Relaxed structures from a DFT study of an adatom of F on free-standing monolayer WSe2 (2H) under 2% biaxial tension

They can include metastable forms and reference structures, such as a clean host or a free molecule. Learned potentials proposed many of the starting structures, and made any amorphous part.

A slab (FSe72W36, charge -1), relaxed in rev-vdW-DF2:
109
Lattice="20.2228 0 0 -10.1114 17.5135 0 0 0 19" pbc="T T F"
Se 0 1.941 7
Se 3.364 1.949 6.992
Se 6.738 1.944 6.996
Se 10.111 1.944 6.997
Se 13.485 1.944 6.996
Se 16.859 1.949 6.991
Se -1.682 4.865 7
Se 1.682 4.864 7.001
Se 5.052 4.866 6.998
Se 8.424 4.866 6.998
Se 11.798 4.866 6.998
Se 15.17 4.866 6.998
Se -3.368 7.785 7.001
Se 0 7.784 7.003
Se 3.369 7.785 7.002
Se 6.738 7.786 6.998
Se 10.111 7.787 6.996
Se 13.485 7.786 6.998
Se -5.054 10.705 7
Se -1.684 10.702 7.003
Se 1.685 10.702 7.003
Se 5.055 10.705 7.001
Se 8.421 10.707 6.992
Se 11.802 10.707 6.992
Se -6.745 13.624 7
Se -3.372 13.619 7
Se 0 13.619 7.001
Se 3.372 13.619 7
Se 6.746 13.624 7
Se 10.112 13.631 6.99
Se -8.435 16.535 6.99
Se -5.057 16.533 6.991
Se -1.686 16.537 6.998
Se 1.686 16.537 6.998
Se 5.057 16.533 6.991
Se 8.435 16.535 6.989
W 10.112 11.687 8.638
W -6.751 17.508 8.638
W 6.751 17.507 8.637
W -1.683 2.917 8.655
W 1.682 2.917 8.655
W 5.051 2.917 8.651
W 8.424 2.918 8.652
W 11.798 2.918 8.652
W 15.172 2.917 8.65
W -3.368 5.838 8.656
W 0 5.839 8.659
W 3.368 5.838 8.657
W 6.738 5.839 8.655
W 10.111 5.84 8.653
W 13.485 5.839 8.654
W -5.054 8.759 8.657
W -1.684 8.757 8.66
W 1.685 8.757 8.66
W 5.055 8.759 8.657
W 8.425 8.762 8.651
W 11.798 8.761 8.651
W -6.741 11.679 8.655
W -3.37 11.675 8.658
W 0 11.675 8.66
W 3.37 11.675 8.659
W 6.741 11.679 8.655
W -5.059 14.593 8.655
W -1.686 14.592 8.656
W 1.686 14.592 8.656
W 5.059 14.593 8.655
W 8.438 14.601 8.66
W 11.785 14.601 8.66
W -3.374 17.51 8.65
W 0 17.51 8.654
W 3.374 17.51 8.65
W 10.111 17.5 8.66
Se 0 1.935 10.314
Se 3.363 1.931 10.306
Se 6.736 1.943 10.306
Se 10.111 1.945 10.309
Se 13.487 1.943 10.306
Se 16.859 1.931 10.305
Se -1.684 4.86 10.314
Se 1.684 4.86 10.314
Se 5.054 4.861 10.311
Se 8.426 4.865 10.309
Se 11.797 4.865 10.309
Se 15.169 4.861 10.311
Se -3.371 7.783 10.314
Se 0 7.783 10.317
Se 3.371 7.783 10.315
Se 6.743 7.787 10.311
Se 10.112 7.789 10.307
Se 13.48 7.787 10.311
Se -5.059 10.705 10.314
Se -1.686 10.703 10.317
Se 1.686 10.703 10.317
Se 5.059 10.706 10.314
Se 8.435 10.716 10.306
Se 11.788 10.716 10.306
Se -6.75 13.627 10.314
Se -3.375 13.623 10.314
Se 0 13.623 10.314
Se 3.375 13.623 10.314
Se 6.751 13.627 10.314
Se 10.111 13.642 10.333
Se -8.444 16.53 10.333
Se -5.072 16.542 10.305
Se -1.69 16.541 10.311
Se 1.69 16.541 10.31
Se 5.072 16.542 10.305
Se 8.444 16.53 10.333
F 10.107 15.568 12.011
